Calculated properties

gas-phase abstraction TS for Ta(CH3O)5 + O → Ta(CH3O)4(HCHO) + OH, reaction path with spin multiplicity 3 / ωB97X-D3(BJ) / absolute frequency of the imaginary mode: 1039 cm-1 / tantalum–oxygen interatomic distance for the additional bond joining the reactants: 2.11 angstrom / Mayer bond order for the additional inter-reactant Ta-O bond: 0.65 / internuclear distance R(O–O) of the extra bond between the two reacting species: 2.15 angstrom / O–O Mayer bond order (additional bond between the reactants): 0.35 / overall charge on the first reactant's atoms by Hirshfeld (stockholder) partitioning: 0.17 e
transition state of the gas-phase reaction Hf(MeCp)2(CH3)2 + Si(NH2)4 → Hf(MeCp)(CH3)2(NH2) + Si(NH2)3(cyclo[C(CH3)CHCHCHCH]), singlet path; second reactant: a molecular model of an amino group; surface modeled: silicon nitride / ωB97X-D3(BJ) (remark: another of the model's groups binds in the highest saddle, which may lie too low) / absolute frequency of the imaginary mode: 163 cm-1 / hafnium–nitrogen interatomic distance for the additional bond joining the reactants: 2.37 angstrom / Mayer bond order for the additional inter-reactant Hf-N bond: 0.50 / overall charge on the first reactant's atoms by Hirshfeld (stockholder) partitioning: -0.19 e
the transition state of the gas-phase addition W((CH3)3CN)2(N(CH3)2)2 + H2O → W((CH3)3CNH)((CH3)3CN)(N(CH3)2)2(OH), singlet path / ωB97X-D3(BJ) / absolute frequency of the imaginary mode: 1328 cm-1 / overall charge on the first reactant's atoms by Hirshfeld (stockholder) partitioning: 0.09 e
transition state of the gas-phase ligand exchange Ru(acac)2(CO)2 + Al(CH3)2Cl → Ru(acac)Cl(CO)2 + Al(acac)(CH3)2, singlet path, step 2 of 2; acac: acetylacetonate / ωB97X-D3(BJ) / absolute frequency of the imaginary mode: 55 cm-1 / overall charge on the first reactant's atoms by Hirshfeld (stockholder) partitioning: 0.24 e
gas-phase silylation TS for Co(CH2CHCH2)(CO)3 + SiHCl3 → Co(SiCl3)(CO)3 + CH3CHCH2, S = 0 pathway / ωB97X-D3(BJ) / absolute frequency of the imaginary mode: 707 cm-1 / cobalt–hydrogen interatomic distance for the additional bond joining the reactants: 1.45 angstrom / Mayer bond order for the additional inter-reactant Co-H bond: 0.60 / overall charge on the first reactant's atoms by Hirshfeld (stockholder) partitioning: 0.10 e
transition state for the gas-phase protolysis reaction Hf(CH3O)3(NH2) + NH3 → Hf(CH3O)2(NH2)2 + CH3OH, S = 0 pathway / ωB97X-D3(BJ) / absolute frequency of the imaginary mode: 844 cm-1 / overall charge on the first reactant's atoms by Hirshfeld (stockholder) partitioning: -0.01 e
transition state of the gas-phase oxidative addition IrCp + CH4 → IrH(CH3)Cp, elementary reaction 2 of 2 in the spin-singlet route / ωB97X-D3(BJ) / absolute frequency of the imaginary mode: 227 cm-1 / iridium–hydrogen interatomic distance for the additional bond joining the reactants: 1.97 angstrom / Mayer bond order for the additional inter-reactant Ir-H bond: 0.20 / overall charge on the first reactant's atoms by Hirshfeld (stockholder) partitioning: -0.13 e
transition state 2 in the aqueous-phase scission of the Hf-O bond of Hf(OH)3-OHf(OH)3, a cluster model of HfO2, by intact-O-O H2O2, 3 further explicit waters, etchant at 1 mol/L, a path on which the metal first binds the new group; at this point: H transfer / B3LYP-D4/C-PCM / imaginary-mode frequency ν_i (magnitude): 436 cm-1
transition structure for formation of AlH(CH3)2 and SiCl(CH3)3 via gas-phase ligand exchange of Al(CH3)2Cl with SiH(CH3)3, S = 0 pathway / ωB97X-D3(BJ) / absolute frequency of the imaginary mode: 163 cm-1 / aluminum–silicon interatomic distance for the additional bond joining the reactants: 2.97 angstrom / Mayer bond order for the additional inter-reactant Al-Si bond: 0.16 / overall charge on the first reactant's atoms by Hirshfeld (stockholder) partitioning: -0.05 e
transition state of the gas-phase protolysis NbCp(CO)4 + HCOOH → Nb(HCOO)(CO)4 + CpH, S = 0 pathway / ωB97X-D3(BJ) / absolute frequency of the imaginary mode: 1388 cm-1 / overall charge on the first reactant's atoms by Hirshfeld (stockholder) partitioning: 0.14 e
transition state of the gas-phase ligand exchange Rh(acac)(cod) + AlI3 → Rh(cod)I + Al(acac)I2, singlet path, step 1 of 2; acac: acetylacetonate, cod: 1,5-cyclooctadiene / ωB97X-D3(BJ) / absolute frequency of the imaginary mode: 108 cm-1 / carbon–aluminum interatomic distance for the additional bond joining the reactants: 2.27 angstrom / Mayer bond order for the additional inter-reactant C-Al bond: 0.47 / overall charge on the first reactant's atoms by Hirshfeld (stockholder) partitioning: 0.29 e
transition state for the gas-phase protolysis reaction SiH(OCH3)3 + H2 → SiH2(OCH3)2 + CH3OH, S = 0 pathway / ωB97X-D3(BJ) / absolute frequency of the imaginary mode: 1141 cm-1 / silicon–hydrogen interatomic distance for the additional bond joining the reactants: 1.92 angstrom / Mayer bond order for the additional inter-reactant Si-H bond: 0.15 / overall charge on the first reactant's atoms by Hirshfeld (stockholder) partitioning: -0.01 e
transition state of the gas-phase ligand exchange Ta((CH3)3CN)(N(CH3)2)3 + SiH2Cl2 → Ta((CH3)3CN)(N(CH3)2)2Cl + SiH2ClN(CH3)2, elementary reaction 1 of 2 in the spin-singlet route / ωB97X-D3(BJ) / absolute frequency of the imaginary mode: 61 cm-1 / overall charge on the first reactant's atoms by Hirshfeld (stockholder) partitioning: 0.10 e
transition state for the gas-phase protolysis reaction Mo(NH2)Cl4 + NH3 → Mo(NH2)2Cl3 + HCl, via the spin-doublet route / ωB97X-D3(BJ) / absolute frequency of the imaginary mode: 187 cm-1 / overall charge on the first reactant's atoms by Hirshfeld (stockholder) partitioning: -0.01 e / N_α − N_β on the first reactant fragment: 0.99
transition state for the gas-phase protolysis reaction Pt(CH3)(NH2)(CO)2 + NH3 → Pt(NH2)2(CO)2 + CH4, S = 0 pathway / ωB97X-D3(BJ) / absolute frequency of the imaginary mode: 1459 cm-1 / overall charge on the first reactant's atoms by Hirshfeld (stockholder) partitioning: -0.04 e
transition state of the gas-phase protolysis Ru(acac)2(CO)2 + N2H4 → Ru(NH2NH)(acac)(CO)2 + Hacac, singlet path; Hacac: acetylacetone (enol), acac: acetylacetonate / ωB97X-D3(BJ) / absolute frequency of the imaginary mode: 102 cm-1 / overall charge on the first reactant's atoms by Hirshfeld (stockholder) partitioning: 0.13 e
transition state of the gas-phase protolysis Sn(N(CH3)2)4 + N2H4 → Sn(N(CH3)2)3(NH2NH) + HN(CH3)2, S = 0 pathway / ωB97X-D3(BJ) / absolute frequency of the imaginary mode: 1250 cm-1 / overall charge on the first reactant's atoms by Hirshfeld (stockholder) partitioning: 0.05 e
the transition state of the gas-phase ligand exchange PtF6 + In(CH3)3 → Pt(CH3)F5 + In(CH3)2F, triplet path, step 2 of 2 / ωB97X-D3(BJ) / absolute frequency of the imaginary mode: 197 cm-1 / fluorine–indium interatomic distance for the additional bond joining the reactants: 2.11 angstrom / Mayer bond order for the additional inter-reactant F-In bond: 0.45 / overall charge on the first reactant's atoms by Hirshfeld (stockholder) partitioning: -0.81 e / N_α − N_β on the first reactant fragment: 0.21
transition state for the gas-phase protolysis reaction BBrF2 + HF → BF3 + HBr, S = 0 pathway / ωB97X-D3(BJ) / absolute frequency of the imaginary mode: 907 cm-1 / overall charge on the first reactant's atoms by Hirshfeld (stockholder) partitioning: -0.10 e
transition state of the gas-phase protolysis Hf(N(CH3)2)3Cp + HCOOH → Hf(N(CH3)2)3(HCOO) + CpH, S = 0 pathway / ωB97X-D3(BJ) / absolute frequency of the imaginary mode: 1270 cm-1 / overall charge on the first reactant's atoms by Hirshfeld (stockholder) partitioning: 0.04 e